Computed values

Task: estimate the rMS-RPBEl result for CaRh2B2 in No. 70.
Answer: average DOS within approximately ±0.2 eV of the Fermi level 0.183 states/eV per atom

Q: What does N12-SX give for a (11-20) slab of CsHgTlCl6 in No. 149 (13.7-Å-thick slab)?
A: The VBM depth below vacuum is 8.08 eV.

Task: estimate the sX-LDA result for GaAl6As6Sb in Cm.
Answer: theoretical widest band gap in the vicinity of the Fermi level 1.299 eV and theoretical energy of the lowest unoccupied state relative to the highest occupied state 1.299 eV

Q: What does r2SCAN+SOC give for SrAuZn2Sn in No. 107?
A: The average DOS within approximately ±0.2 eV of the Fermi level is 0.337 states/eV per atom.

Q: What does r²SCAN give for a (100) slab of FePdNi4 in No. 12 (15.1-Å-thick slab)?
A: The average DOS within approximately ±0.2 eV of the Fermi level is 0.748 states/eV per atom, the electron spin polarization in an energy window around E_F is -62.52 % and the maximum local spin moment is 3.227 μ_B.

Task: estimate the GGA-PBEsol result for Sc_{Zr} in ZrRuNiIn in No. 216 (on 1 of 8 sublattice sites).
Answer: substitution energy -0.10 eV

Task: estimate the r2SCAN+D3(BJ)-ATM result for a (10-10) slab of TaAgS2 in No. 194 (5.7-Å-thick slab) (remark: doubtful: it includes the strain energy of another functional's geometry).
Answer: surface energy σ 1.21 J m-2

Task: estimate the LDA result for NiP2 in No. 58.
Answer: average DOS within approximately ±0.4 eV of the Fermi level 0.272 states/eV per atom